crystal, symmetry, theory, result
MgAl2B6, "P6/mmm, #191", r2SCAN, elastic stiffness constant C11 584 GPa; elastic stiffness constant C12 91.2 GPa; elastic stiffness constant C13 -25.0 GPa; elastic stiffness constant C33 465 GPa; elastic stiffness constant C44 56.8 GPa
AuCu3-type GdSn3, -, r2SCAN, magnitude of ms(Gd) with SOC 7.10 μB
C23H24Cl2CoN5O2P, "P1, #1", r2SCAN+rVV10, energy separation to the next valence band of the same spin 0.07 eV; splitting between the highest spin-up and highest spin-down valence states 0.49 eV
Ra(BF4)2, "C2/m, #12", r2SCAN, E_form -3.49 eV/atom